DFT results

Crystal; Symmetry; Method; Result
TlEu2S3; P-3m1; r2SCAN+rVV10; "S 3p electron count per atom (filled states) 4.6; occupied S 3p band centre relative to E_F -2.38 eV"
NaGa2Br3; I4/mmm; HSE06; "theoretical direct gap E_g^dir 2.38 eV; theoretical E_gap with SO coupling 2.37 eV"